First-principles data

compound & system & method & remark & result \\
\hline
B-diniobium pentoxide & substitutional boron on the niobium site & DD-RSH-CAM & this charge state isn't settled & r$_{min}$(B–O), charge state q = +4 1.46 Å; B displacement from the ideal lattice site, charge state +4 1.67 Å \\
cubic lanthanum sesquioxide & substitutional boron on the oxygen site & DD-RSH-CAM & - & r$_{min}$(B–O), charge state q = +5 1.37 Å; B displacement from the ideal lattice site, charge state +5 3.01 Å; r$_{min}$(B–O), charge state q = +4 1.37 Å; B displacement from the ideal lattice site, charge state +4 3.13 Å; r$_{min}$(B–O), charge state q = +2 1.38 Å; B displacement from the ideal lattice site, charge state +2 2.51 Å \\